Formula & Space group & System & Theory & Remark & Result \\
\hline
RuRhAlSi & F$\bar{4}$3m, #216 & - & LDA & - & DOS within ~0.2 eV of E$_{F}$ 0.299 states/eV per atom; ⟨v$_{F}$⟩ 3.999 10⁵ m/s \\
Rb$_{2}$HfCl$_{6}$ & - & film with its surfaces parallel to the (10$\bar{1}$1) planes, about 12 Å thick ({111} on the underlying cubic axes), with Tl for the outermost Rb & mTASK & - & IP 8.03 eV \\
Ga$_{2}$Al$_{3}$N$_{4}$P & R3m, #160 & C incorporated on the N sublattice (site 3 of 4), 1 in 12 & r²SCAN & - & a-axis length 3.236 Å; c 41.23 Å; mean distance between the dopant and its 4 nearest neighbours 1.937 Å; per-atom volume change ΔV/V$_{0}$ 0.360 % \\
YMnCo$_{4}$ & F$\bar{4}$3m, #216 & neutral Y-on-Mn antisite defect, 24-atom cell, from the pure elements & PBEsol & - & formation energy E$_{f}$ -0.77 eV \\
BaYIn2 & P4/mmm & neutral In vacancy, 32-atom cell & PBEsol & - & DOS within ~0.4 eV of E$_{F}$ 0.706 states/eV per atom \\
FePdPt3 & Cm & - & HSE06 & - & total magnetic moment per atom 1.03 Bohr magnetons per atom \\
Zr$_{5}$FeSb$_{3}$ & P6$_{3}$/mcm, #193 & Bi incorporated on the Sb sublattice, 1 in 12 & PBEsol+DMFT & doubtful: the cell may not be fully relaxed & largest long-lived d-shell local moment in the paramagnetic state 1.022 μB \\
CaPd12 & P6/mmm & Ni substituting for Pd (10-fold site), 1 in 36 & PBEsol & - & ΔE$_{sub}$ 0.04 eV \\
MnAgIn$_{2}$Se$_{4}$ & I$\bar{4}$2m, #121 & neutral In vacancy defect, 32-atom cell, from the pure elements & LDA & doubtful: it includes the strain energy of another functional's geometry & formation energy E$_{f}$ 0.68 eV \\
MgTi3O6 & R-3 & (11-20) surface, 10.3 Å film & HSE06 & - & calculated direct gap E$_{g}$,dir 1.543 eV \\
NaCoNi$_{2}$O$_{6}$ (010) & C2/m, #12 & 12.5 Å film & HSE12s & - & IP 7.37 eV \\
KAgC$_{2}$ (110) & P4/mmm, #123 & 9.0 Å film & PBEsol & - & E$_{surf}$ 0.15 J m-2 \\
Ca$_{2}$MgAu & P4/mmm, #123 & - & r²SCAN & - & calculated E$_{g}$ 0.00 eV \\
Pb4Sn2S3Te3 & P3m1 & Ga substituting for Sn (next to 3 S and 3 Te), 1 in 6 & PET-OMat-S (machine-learned potential) & - & ΔE$_{sub}$ 0.31 eV \\
ScPd (001) & Cmcm, #63 & 8.9 Å film & PET-OMat-S (machine-learned potential) & - & E$_{surf}$ 1.25 J m-2 \\
Au5Cu4Al & P4/mmm & neutral Cu vacancy (next to 8 Au and 6 Cu), 40-atom cell & r2SCAN+SOC & - & DOS within ~0.4 eV of E$_{F}$ 0.281 states/eV per atom \\